titanium sulfide Ti$_{5}$S$_{8}$ (C2/m), +2.4% biaxial strain in the (001) plane, other dimensions held / PBE / computed band-gap energy: 0.00 eV
Mo$_{4}$S$_{5}$Se$_{3}$ (P3m1), -1% biaxial strain in the (0001) plane / rev-vdW-DF2 / computed band-gap energy: 0.30 eV
V3S4Se2 (P-3m1), on the lattice of Sn3S4Se2 / HSE06 / computed band-gap energy: 0.00 eV
2H-WSe2 (P63/mmc) / GW (G₀W₀@PBE) / computed band-gap energy: 1.35 eV [measured: band gap = 1.2 eV (2H, bulk, indirect)]